Simulation summary

ordered In0.2Al0.8Sb0.8As0.2 (I-4) / DFT-PBEsol / C13 41.36 GPa / C33 81.09 GPa / C44 36.76 GPa / Poisson's ratio from the Hill-averaged bulk and shear moduli 0.277 / Vickers hardness (empirical model) 4.322 GPa / longitudinal sound velocity v_l (polycrystalline) 4.525 km s⁻¹
Ti7AlN2 (Fm-3m) / AM05 / DOS near E_F (about ±0.2 eV) 0.997 states/eV per atom
ErOs2 (Fd-3m) / PBEsol+U / magnetic moment per atom 0.98 μ_B/atom; vs experiment: ErOs2 (P63/mmc): saturation moment per atom = 1.77 μB
La2PdNiSb2 (P-6m2) / PBEsol+DMFT / largest long-lived d-shell local moment in the paramagnetic state 0.037 μ_B / largest instantaneous d-electron local moment 0.963 μ_B / quasiparticle mass enhancement 1/Z 1.054
B2 UAs / WC / DOS near E_F (about ±0.2 eV) 2.288 states/eV per atom / mean Fermi speed 1.403 10⁵ m/s / spin polarization around the Fermi energy 80.60 % / highest spin moment of any atom 2.231 μ_B; vs experiment: UAs (phase not stated): ordered moment = 2.2 μB (for U, 4.2 K, +--+ antiferromagnetic structure, neutron diffraction)
Au3In3S3Te2Se (Cm) / DFT (r2SCAN) (remark: doubtful: this method may have relaxed the cell to another structure than the given one) / DOS near E_F (about ±0.4 eV) 0.230 states/eV per atom
FeCoCd (P63/mmc) / TM (remark: doubtful: it includes the strain energy of another functional's geometry) / formation enthalpy 0.44 eV atom⁻¹
Gd2S3-type Sc2O3 / GW (G0W0 from r2SCAN) / computed band gap 4.29 eV; vs experiment: Sc2O3 (Ia-3): band gap = 6.0 eV (approximate)
Au8Pb2Sb (C2/m) / DFT (r2SCAN) / average nearest-neighbor distance at the 10-coordinate Pb site 3.082 Å
VSi2C3 (Cm) / optB86b-vdW (remark: doubtful: it includes the strain energy of another functional's geometry) / formation enthalpy 0.00 eV atom⁻¹
Cd3SeTe2 (P-3m1) / vdW-DF-C09 / computed band gap 0.00 eV
ordered Cd0.2Mg0.2Zn0.6O (P1), under uniaxial strain of +2.4% in the [010] direction / hybrid DFT (HSE06) / mean atomic volume 12.8 Å3/atom
NiGeF4 (C2/c) / hybrid DFT (HSE06) / conduction-band effective mass 1.23 m0
ordered Ga0.2Al0.8P (I-4m2) / mTASK (remark: doubtful) / conduction-band effective mass 0.33 m0
ordered Rb0.5K0.5ClF6 (R-3) / vdW-DF2 / computed band gap 3.37 eV
Ce2IrGe (P2_1/m) / BEEF-vdW / magnetic moment per atom 0.24 μ_B/atom